Calculated properties

At the r²SCAN with HSE06 band edges level, an Ir_Al center in InAlP2 in #115 (in the growth that favours it most, with chemical potentials relative to the elements of -1.21 eV for Ir and -0.86 eV for Al) (remark: the defect may not keep this charge in a larger cell; not checked against measurements) shows a formation energy with Fermi level at valence band top (charge +3) of 2.56 eV. According to r²SCAN with HSE06 band edges, a Sc_In center in InAl3As4 in #215 (an ordered alloy, in the growth that favours it most, with chemical potentials relative to the elements of -3.19 eV for Sc and -0.78 eV for In) (remark: not checked against measurements) has a formation energy with Fermi level at valence band top (charge 0) of 1.42 eV, a formation energy with Fermi level at valence band top (charge -1) of 3.81 eV and a formation energy with Fermi level in mid gap of 1.42 eV. At the r²SCAN with HSE06 band edges level, Se on P's site in Ga3AlP4 in P-43m (an ordered alloy, in the growth that favours it most, with chemical potentials relative to the elements of -1.38 eV for Se and -1.04 eV for P) (remark: not checked against measurements) shows a formation energy with Fermi level at valence band top (charge +1) of -0.81 eV and a formation energy with Fermi level in mid gap of 0.34 eV. According to r²SCAN with HSE06 band edges + a hydrogenic model with r²SCAN's band mass, a K_i center in Al8SbAs7 in #216 (an ordered alloy, in the growth that favours it most, with chemical potentials relative to the elements of -0.95 eV for K) (remark: a lower state may be missing; not checked against measurements) has a formation energy with Fermi level at valence band top (charge 0) of 4.07 eV.